r2SCAN+rVV10 run on Zr dopant on the Ti sublattice at the (100)-plane 180° domain wall in tetragonal PbTiO₃, with a and b clamped to SrTiO3, charge 0, defect at (0.5, 0.5, 0.5) of the non-polar parent's cell, one defect per 145 Å² of wall (remark: not checked against measurements) finished: binding energy to the wall (positive if they attract) = 0.082 eV, size of its energy difference between the two domains = 0.000 eV